With r²SCAN ΔSCF on r²SCAN+rVV10 geometries, we obtain for a surface Ta atom (bonded to H and 5 N; 0.5 Å below the adsorbate-free surface's top heavy atom) beside reacted H2S (split into SH (on Ta) and H (on Ta)) on bare cubic TaN(100), distorted (coverage 0.65 per nm²) (remark: its lab check passed, but had no case like this; the thin slab distorts; the surface is metastable, as it has a lower form; the slab is probably too thin, so it may be 0.4 eV off; its calibration, in a metal, may not carry over; other products may be lower) a core-level Ta 4f7/2 binding energy (from the Fermi level, calibrated to one measured line) of 23.87 eV.